First-principles data

Compound	Space group	Case	Method	Result
chalcopyrite silver aluminum diselenide	I-42d	(001)-plane biaxial strain: -1%	AM05	energy relative to the unstrained cell 0.894 meV/atom; mean in-plane stress, positive in tension -0.587 GPa
ZnTiCl6	R-3	-	PBEsol	volume 21.2 Å³ per atom
PtNi2Si4	R-3m	-	HSE06	calculated band gap 0.00 eV
Ca3Ag2Sn2As4	P-3m1	-	LDA	density of states within about 0.4 eV of the Fermi level 0.142 states/eV per atom